When the reaction O-H* + SnBr4 → O-SnBr3* + HBr (first ligand exchange) on hydroxylated ZnO (wurtzite) (0001), 5.6 bridging OH/nm^2 (1.08 nm² supercell) is calculated with ωB97M-V//r2SCAN+rVV10 (remark: not checked against measurements; the polar slab has an unscreened field), the adsorption energy before reaction (negative if bound) is -2.94 eV, the reaction energy (from the separated reactants to the separated products) is -0.20 eV, the reaction energy (from the separated reactants to the separated products, at the best site found) is -1.24 eV, the reaction energy (from the separated reactants to the adsorbed products, before desorption) is -0.63 eV and the desorption energy of the gaseous product is 0.44 eV.
We ran RPBE//r2SCAN+rVV10 on the etch step (*Si)(*SiH)2SiH + H2O(g) → (*SiH)2SiH(OH) + *SiH (H2O breaking the Si-Si back bond) on Si(110), with one H on each top Si atom (1.25 nm² cell) (remark: not checked against measurements) and found that its adsorption energy before reaction (negative if bound) is 0.05 eV and its reaction energy (from the separated reactants to the product) is 0.17 eV.
We ran HSE06-D3(BJ)//r2SCAN+rVV10 on the etch step (*Ge)3GeF + HCl(g) → (*Ge)2GeClF + *GeH (HCl breaking the Ge-Ge back bond) on hydrogen-terminated germanium (111) with one Ge-H bond per top-layer atom (cell area 1.25 nm²) (remark: not checked against measurements) and found that its adsorption energy before reaction (negative if bound) is -0.35 eV and its reaction energy (from the separated reactants to the product) is 0.20 eV.
When the reaction Si2H6(g) → Si2H5* + H* (dissociative adsorption) at the two atoms of one dimer (bare Ge and bare Ge) on clean Si(001)-(2×1) with its surface layer replaced by Ge (2.36 nm² supercell) is calculated with rev-vdW-DF2//r2SCAN+rVV10 (remark: not checked against measurements), the adsorption energy before reaction (negative if bound) is -0.52 eV and the reaction energy (from the separated reactants to the product) is -1.51 eV.
When the reaction O-Hf(C5H5)(NMe2)2* + NH3 → O-Hf(C5H5)(NH2)(NMe2)* + HNMe2 (co-reactant's ligand exchange; following O-H* + HfCp(NMe2)3 → O-Hf(C5H5)(NMe2)2* + HNMe2; the grafted Hf is bonded to one O of the surface) on α-cristobalite SiO<sub>2</sub>(101) with single silanols (one OH per surface Si) at 4.9 per nm² (1.63 nm² supercell) is calculated with RPBE//r2SCAN+rVV10 (remark: not checked against measurements), the adsorption energy before reaction (negative if bound) is -0.32 eV and the reaction energy (from the separated reactants to the separated products, at the best site found) is -0.39 eV.
We ran HSE06-D3(BJ)//r2SCAN+rVV10 on the reaction O-H* + Ti(NMe2)4 → O-Ti(NMe2)3* + HNMe2 (first ligand exchange) on amorphous Ta<sub>2</sub>O<sub>5</sub> with 4.7 OH groups per square nanometer (1.27 nm² supercell) (remark: not checked against measurements; one patch of a glass that a learned potential made) and found that its adsorption energy before reaction (negative if bound) is -1.51 eV, its reaction energy (from the separated reactants to the separated products) is -1.91 eV, its reaction energy (from the separated reactants to the separated products, at the best site found) is -1.93 eV, its reaction energy (from the separated reactants to the adsorbed products, before desorption) is -2.26 eV and its desorption energy of the gaseous product is 0.35 eV.
We ran r2SCAN+rVV10 on the etch step (*NH)2(*O)Si(OH) + HF(g) → (*NH)2(*O)SiF + H2O(g) (HF replacing OH) on a-Si<sub>2</sub>N<sub>2</sub>O with coverages of 1.7 nm⁻² for NH<sub>2</sub>, 3.4 nm⁻² for OH and 3.4 nm⁻² for NH (Si site with initial bond lengths Si-O 1.62, 1.66 Å and Si-N 1.70, 1.73 Å, breaking the 1.62 Å bond, 1.18 nm² cell) (remark: not checked against measurements; one patch of a glass that a learned potential made; one site of one small amorphous model; the surface is metastable, as it has a lower form) and found that its adsorption energy before reaction (negative if bound) is -0.67 eV.
We ran r2SCAN+rVV10 on the reaction N-H* + SiH3(NiPr2) → N-SiH2(NiPr2)* + H2 (first ligand exchange) on β-Si3N4(0001) with 6.0 NH2 and 6.0 NH per nm² (1.50 nm² cell) (remark: not checked against measurements) and found that its adsorption energy before reaction (negative if bound) is -0.56 eV, its reaction energy (from the separated reactants to the separated products) is -0.95 eV, its reaction energy (from the separated reactants to the separated products, at the best site found) is -1.02 eV, its reaction energy (from the separated reactants to the adsorbed products, before desorption) is -1.02 eV and its desorption energy of the gaseous product is 0.07 eV.
When the reaction O-H* + HfCp(NMe2)3 → O-Hf(C5H5)(NMe2)2* + HNMe2 (first ligand exchange) on hydroxylated monoclinic HfO<sub>2</sub>(-111) surface with terminal and bridging OH densities of 2.3 and 2.3 nm⁻², respectively (1.31 nm² supercell) is calculated with ωB97M-V//r2SCAN+rVV10 (remark: not checked against measurements), the adsorption energy before reaction (negative if bound) is -1.51 eV and the reaction energy (from the separated reactants to the separated products, at the best site found) is -3.35 eV.
When the ligand transfer F* + Zn(C2H5)2 → C2H5* + ZnF(C2H5), which hands C2H5 to a top Ga atom (originally bonded to 3 F and 2 O) on F-terminated β-Ga<sub>2</sub>O<sub>3</sub>(010) (11.6 F/nm²) (1.37 nm² supercell) is calculated with RPBE//r2SCAN+rVV10 (remark: not checked against measurements; its electronic state is in doubt; the surface is metastable, as it has a lower form), the adsorption energy before reaction (negative if bound) is 0.59 eV.
We ran r2SCAN+rVV10 on the etch step ClF3(g) → ClF2 (near the surface, with no covalent bond to it) + F (on 1 S), where the ClF2 is held as an anion (ClF3 breaking its Cl-F bond) on monolayer WS2 (cell area 1.39 nm²) (remark: not checked against measurements) and found that its adsorption energy before reaction (negative if bound) is -0.37 eV and its reaction energy (from the separated reactants to the product) is -0.31 eV.
When the reaction O-Ga(NMe2)2* + H2O → O-Ga(NMe2)(OH)* + HNMe2 (co-reactant's ligand exchange; following O-H* + Ga(NMe2)3 → O-Ga(NMe2)2* + HNMe2; the grafted Ga is bonded to one O and one OH of the surface) on amorphous InGaZnO<sub>4</sub> with 6.9 OH groups per square nanometer (1.16 nm² supercell) is calculated with r2SCAN+rVV10 (remark: not checked against measurements; one patch of a glass that a learned potential made), the adsorption energy before reaction (negative if bound) is -0.68 eV, the reaction energy (from the separated reactants to the separated products) is -0.39 eV, the reaction energy (from the separated reactants to the adsorbed products, before desorption) is -0.52 eV and the desorption energy of the gaseous product is 0.14 eV.
When the etch step (*C)2SiH2 + H(g) → (*C)SiH3 + *C• (H• breaking the Si-C back bond, from the Si side; once the site has reacted with 1 H2) on H-terminated 4H-SiC(0001) (one H per surface Si atom) (cell area 0.98 nm²) is calculated with rev-vdW-DF2//r2SCAN+rVV10 (remark: not checked against measurements; on the hexagonally stacked one of this polytype's two terraces), the adsorption energy before reaction (negative if bound) is -0.08 eV.
When the reaction SiMe3(NMe2) → SiMe3* + NMe2* (dissociative adsorption) on clean InAs(110) (1.57 nm² supercell) is calculated with r2SCAN+rVV10 (remark: not checked against measurements), the adsorption energy before reaction (negative if bound) is -1.12 eV and the reaction energy (from the separated reactants to the product) is -0.31 eV.
When the reaction (O)2AlEt* + H2O → (O)2Al(OH)* + C2H6 (co-reactant's ligand exchange; following O-H* + AlEt3 → O-AlEt2* + C2H6 and then O-H* + O-AlEt2* → (O)2AlEt* + C2H6; the grafted Al is bonded to one Al, two O and one OH of the surface) on hydroxyl-terminated α-Al<sub>2</sub>O<sub>3</sub>(0001), 15.3 bridging OH per nm² (1.37 nm² supercell) is calculated with rev-vdW-DF2//r2SCAN+rVV10 (remark: not checked against measurements), the adsorption energy before reaction (negative if bound) is -0.64 eV, the reaction energy (from the separated reactants to the separated products) is -0.92 eV, the reaction energy (from the separated reactants to the separated products, at the best site found) is -1.40 eV, the reaction energy (from the separated reactants to the adsorbed products, before desorption) is -1.17 eV and the desorption energy of the gaseous product is 0.24 eV.
When the reaction SiMe3(NMe2) → SiMe3* + NMe2* (dissociative adsorption) on clean TiN(100) (1.16 nm² supercell) is calculated with r2SCAN+rVV10 (remark: not checked against measurements; its electronic state is in doubt), the adsorption energy before reaction (negative if bound) is -1.21 eV.
We ran r2SCAN+rVV10 on the reaction GeH4(g) → GeH3* + H* (dissociative adsorption; GeH3 goes to the Ga atom and H to the N atom) at two bonded surface atoms (bare Ga and bare N) on clean GaN(11-20) surface (cell area 1.14 nm²) (remark: not checked against measurements) and found that its adsorption energy before reaction (negative if bound) is -0.56 eV and its reaction energy (from the separated reactants to the product) is -1.75 eV.
We ran ωB97M-V//r2SCAN+rVV10 on the reaction N2H4(g) → N2H3* + H* (dissociative adsorption; N2H3 goes to the Al rest atom and H to the Al adatom) at an adatom and the nearest rest atom (bare Al and bare Al) on clean AlN(0001)-(2×2) with Al adatoms (1.00 nm² supercell) (remark: not checked against measurements) and found that its adsorption energy before reaction (negative if bound) is -2.07 eV and its reaction energy (from the separated reactants to the product) is -2.68 eV.
When the reaction Si2H6(g) → Si2H5* + H* (dissociative adsorption) at the two atoms of one dimer (bare Ge and bare Ge) on clean Si0.75Ge0.25(001)-2×1, strained to the lattice of Si (−1.0%) (2.36 nm² cell) is calculated with rev-vdW-DF2//r2SCAN+rVV10 (remark: not checked against measurements; one random arrangement of the alloy), the adsorption energy before reaction (negative if bound) is -0.50 eV and the reaction energy (from the separated reactants to the product) is -1.54 eV.